{"compound": "Pt3TeSe5", "space_group": "P3m1", "system": "P substituting for Se (site 3 of 5), 5% P", "method": "r2SCAN+D3(BJ)", "remark": "doubtful: the average over energy may be far from the value at the Fermi level itself, and can even change the other way", "density of states within about 0.4 eV of the Fermi level [states/eV per atom]": 0.223}
{"compound": "C3 Ge4 Si7", "space_group": "Imm2", "method": "GFN1-xTB (tight binding)", "density of states within about 0.4 eV of the Fermi level [states/eV per atom]": 0.065}